With r2SCAN meta-GGA, we obtain for Pb2OSe in Pnma, No. 62 a mean Bader basin volume V_Bader of Pb of 27.1 Å3, a mean Bader basin volume V_Bader of O of 15.7 Å3 and a mean Bader basin volume V_Bader of Se of 31.5 Å3.
Calculations on BaAgSbSe3 in C2/c, No. 15 with r2SCAN+rVV10 yield a V_zz at the Ba nucleus of -2.57 ×10²¹ V/m², an asymmetry parameter of the electric field gradient at Ba of 0.91, an absolute value of eQV_zz/h at the barium nucleus of 14.7 MHz, a max. NQR freq. (Ba) of 8.30 MHz, a V_zz at the Sb nucleus of -22.4 ×10²¹ V/m² and an asymmetry parameter of the electric field gradient at Sb of 0.23.
With r2SCAN meta-GGA, we obtain for Ca5Ag4Ge in P4/mmm, No. 123 a volume-normalised absorption cross-section of a small spherical particle in water over 400–700 nm of 42 μm²/μm³ and a volume-normalised absorption cross-section of a small spherical particle in water over 700–1350 nm of 5.1 μm²/μm³.
With r2SCAN+rVV10 shifted to the HSE06 gap, we obtain for C5H12AlN in P21/c, No. 14 a RI at 589 nm (along a) of 1.61, a n (E ∥ b, λ = 589 nm) of 1.63 and a refractive index at 589 nm for light polarized along c of 1.63.
With r2SCAN meta-GGA, we obtain for Ti3Zn4Ga2 in C2/m, No. 12 a volume-normalised absorption cross-section of a small spherical particle in water over 400–700 nm of 14 μm²/μm³ and a volume-normalised absorption cross-section of a small spherical particle in water over 700–1350 nm of 5.5 μm²/μm³.
Calculations on Hf3V8W in P3m1 with r2SCAN meta-GGA yield a CIE L* of 83, an a* of 0.00, a CIE 1976 b* coordinate of 0.00 and a CIELAB chroma of 1.
With r2SCAN meta-GGA, we obtain for Ca2YAu3 in Cmmm an ε″ (interband, 0.5 eV) of 75, an ε″ (interband, 0.75 eV) of 36, an ε″ (interband, 1 eV) of 15, an ε″ (interband, 1.25 eV) of 8.1, an ε″ (interband, 1.5 eV) of 5.9 and an ε″ (interband, 2 eV) of 3.6.
With r2SCAN meta-GGA, we obtain for PrZr2F11 in Ibam an average QTAIM charge of Pr of 2.50 e, an average QTAIM charge of Zr of 2.92 e and an average QTAIM charge of F of -0.76 e.
Calculations on Rb2TlNiF6 in R-3, No. 148 with r2SCAN+U shifted to the HSE06 gap yield a n_∞ of 1.68, a high-frequency relative permittivity of 2.81, a real part of the complex refractive index at 589 nm of 1.88, a long-wavelength birefringence of 0.047, a birefringence at 589 nm of 0.217 and a direct absorption onset at α = 1 μm⁻¹ of 2.31 eV.
With r2SCAN meta-GGA, we obtain for CaY3Rh8 in R3m, No. 160 a N_3d(E_F) of Ca in states/(eV·Ca atom) of 0.15, a N_4d(E_F) of Y in states/(eV·Y atom) of 0.30 and a N_4d(E_F) of Rh in states/(eV·Rh atom) of 0.60.
With r2SCAN+rVV10, we obtain for Rb4Ce3ThS8 in R-3m a NN Th–S separation of 2.83 angstrom, a NN Ce–S separation of 2.88 angstrom and a NN Rb–S separation of 3.31 angstrom.
Calculations on FeOF in P21/c, No. 14 with r2SCAN+U yield a V_zz at the Fe nucleus of -2.90 ×10²¹ V/m², an asymmetry parameter of the electric field gradient at Fe of 0.49, a V_zz at the O nucleus of -5.65 ×10²¹ V/m², an asymmetry parameter of the electric field gradient at O of 0.57, an absolute value of eQV_zz/h at the oxygen nucleus of 3.50 MHz and a max. NQR freq. (O) of 0.994 MHz.
With r2SCAN+U, we obtain for Ba2LaMoO6 in C2/m, No. 12 an absolute value of eQV_zz/h at the lanthanum nucleus of 34.5 MHz, a max. NQR freq. (La) of 6.91 MHz, a V_zz at the Mo nucleus of 5.74 ×10²¹ V/m², an asymmetry parameter of the electric field gradient at Mo of 0.15, an absolute value of eQV_zz/h at the molybdenum nucleus of 3.05 MHz and a max. NQR freq. (Mo) of 0.912 MHz.
With r2SCAN+rVV10, we obtain for KTlRuO4 in P-1, No. 2 a CBM effective mass of 8.40 m_e.
Calculations on K2Mo3As4O20 in C2/c with r2SCAN meta-GGA yield a valence-band separation E_v1 − E_v2 of 0.00 eV.
Calculations on HfNb2Se6 in C2/m, No. 12 with r2SCAN+rVV10 yield an absolute value of the spin moment μ_S at the Nb site (SOC included) of 0.25 μ_B.
Calculations on BaSn(OH)6 in P21/c, No. 14 with r2SCAN meta-GGA yield a NN O–H separation of 0.96 angstrom, a NN Sn–O separation of 2.04 angstrom and a NN Ba–O separation of 2.71 angstrom.
With r2SCAN meta-GGA, we obtain for TmIn3 in Pm-3m a n(Tm 5d) per atom summed over filled states of 2.4, a thulium 5d band centre (filled states only, Fermi level at zero) of -2.32 eV, a n(In 5s) per atom summed over filled states of 1.1, an indium 5s band centre (filled states only, Fermi level at zero) of -5.58 eV, a n(In 5p) per atom summed over filled states of 2.0 and an indium 5p band centre (filled states only, Fermi level at zero) of -3.29 eV.
Calculations on AgBi3O4Cl2 in Amm2, No. 38 with r2SCAN meta-GGA yield an atomic volume of 18.4 Å³/atom.
With r2SCAN meta-GGA, we obtain for Na5Gd4Si4O16F in I-4, No. 82 a mean Bader basin volume V_Bader of Na of 8.7 Å3, a mean Bader basin volume V_Bader of Gd of 13.8 Å3, a mean Bader basin volume V_Bader of Si of 2.8 Å3, a mean Bader basin volume V_Bader of O of 15.6 Å3 and a mean Bader basin volume V_Bader of F of 12.0 Å3.
Calculations on Gd2GeBr2 in P-3m1, No. 164 with r2SCAN+rVV10 yield a ΔH_f of -1.64 eV atom⁻¹.
With r2SCAN meta-GGA, we obtain for La2Rh3SnGe4 in P-4m2, No. 115 a N(E_F) with SOC of 0.40 per eV per atom.
Calculations on La4GeSiSe2 in Imma, No. 74 with r2SCAN+rVV10 yield a 450 nm reflectance of 33 %, a 550 nm reflectance of 30 %, a 633 nm reflectance of 31 % and a 650 nm reflectance of 32 %.
Calculations on Cd4Te3Se in R3m, No. 160 with r2SCAN+rVV10 yield a mean Bader basin volume V_Bader of Cd of 24.0 Å3, a mean Bader basin volume V_Bader of Te of 43.7 Å3 and a mean Bader basin volume V_Bader of Se of 36.9 Å3.
Calculations on Ba2Zn3In5 in P-4m2, No. 115 with r2SCAN meta-GGA yield a n(Ba 5p) per atom summed over filled states of 6.0, a barium 5p band centre (filled states only, Fermi level at zero) of -13.81 eV, a n(Zn 3d) per atom summed over filled states of 10, a zinc 3d band centre (filled states only, Fermi level at zero) of -7.32 eV, a n(In 5s) per atom summed over filled states of 1.3 and an indium 5s band centre (filled states only, Fermi level at zero) of -5.45 eV.
Calculations on LiAcIrO5 in C2/c, No. 15 with r2SCAN shifted to the HSE06 gap yield a n (E ∥ b, λ = 589 nm) of 3.11, a refractive index at 589 nm nearly parallel to a* of 3.23 and a RI at 589 nm (8° from the c axis) of 3.41.
Calculations on Li3Pa2PuSe6 in C2/m with r2SCAN meta-GGA yield an energy above the convex hull of 26 meV/atom, a cohesive energy E_c of 4.59 eV atom⁻¹, a ρ of 7.00 g/cc and a formation enthalpy with spin-orbit coupling of -1.583 eV atom⁻¹.
Calculations on PuNb2O8 in C2/m, No. 12 with r2SCAN+U yield an energy above the convex hull of 47 meV/atom and a ρ of 6.70 g/cc.
Calculations on Bi6AuO12 in R-3, No. 148 with r2SCAN meta-GGA yield a V_zz at the Bi nucleus of -14.2 ×10²¹ V/m², an asymmetry parameter of the electric field gradient at Bi of 0.85, an absolute value of eQV_zz/h at the bismuth nucleus of 145 MHz and a max. NQR freq. (Bi) of 22.7 MHz.
With r2SCAN meta-GGA, we obtain for Gd3Ni in Pnma, No. 62 a N_5d(E_F) of Gd in states/(eV·Gd atom) of 0.98, a N_4f(E_F) of Gd in states/(eV·Gd atom) of 0.034 and a N_3d(E_F) of Ni in states/(eV·Ni atom) of 0.31.
Calculations on hcp Ir in P63/mmc with r2SCAN meta-GGA yield a wavelength of the reflectance dip of 600 nm and a reflectivity at the dip of 63 %.
Calculations on Lu5Au2Te2 in Cmce, No. 64 with r2SCAN+rVV10 yield a mean Bader basin volume V_Bader of Lu of 16.2 Å3, a mean Bader basin volume V_Bader of Au of 32.8 Å3 and a mean Bader basin volume V_Bader of Te of 39.5 Å3.